| crystal | space group | theory | result |
|---|---|---|---|
| RbMo2Br4Cl3 | C2 | r2SCAN+rVV10 | density 4.11 g/cc; E_coh per atom 3.45 eV per atom |
| NaPt | P6₃/mmc | r2SCAN+rVV10 | density 9.41 g/cc; ΔE vs. competing phases 82 meV/atom; E_coh per atom 3.81 eV per atom; N(E_F) 0.32 per eV per atom |